clean TiN (100) facet, tricarbonyl(trimethylenemethane)ruthenium adsorbed on a full inhibitor layer of 1,2-ethanedithiol (bound by ethanedithiol → C2H5S2* + ½ H2; 3.4 per nm²), in-plane cell area 1.78 nm² by optB88-vdW//r2SCAN+rVV10 (remark: not checked against measurements; its electronic state is in doubt; the reference layer relaxed to a lower form) → E$_{ads}$ of the molecule (negative = bound) -0.59 eV
amorphous SiO$_{2}$ with 4.1 OH/nm², H2O adsorbed on a full inhibitor layer of CF3COOH (bound by CF3COOH + OH* → C2O2F3* + H2O; 3.4 per nm²), cell footprint 1.45 nm², gas pressure set to 10 Pa by transition-state theory on optB88-vdW//r2SCAN+rVV10 (remark: r2SCAN+rVV10 missed its lab check on layers' densities and losses; one patch of a glass that a learned potential made; the slab has a lower form) → log10 of the equilibrium fractional coverage by the intact molecule at 250 °C, ignoring reactions -6.6